DFT results

Ag1 Cl6 Mn1 V1 [P-31c] / r²SCAN+U / ab-plane effective electron mass: 4.2 m₀ / electron effective mass along the c axis: 12 m₀